[r2SCAN meta-GGA] Ta6NbWC4N4 (space group Fmm2), under uniaxial strain of +2% in the [010] direction, other dimensions fixed: mean NN distance = 2.228 angstrom, shortest W nearest-neighbour distance = 2.234 angstrom, longest W–X distance (X = first-shell neighbor) = 2.250 angstrom
[HSE06 hybrid DFT] tantalum(V) oxide (space group C2/m), [001], [010] shear strain component = +1.5%: mean NN distance = 1.870 angstrom, shortest Ta nearest-neighbour distance = 1.847 angstrom, longest Ta–X distance (X = first-shell neighbor) = 2.071 angstrom